First-principles data

At the PBEsol at r2SCAN's lattice level, Y on Ti's site next to interstitial H in anatase TiO2 [I41/amd] (charge 0, C1 but nearly Cs symmetry, local vibrational mode: the 2nd highest of 2, a bend or wag of H across its bond to O) shows a harmonic wavenumber of 877 cm-1.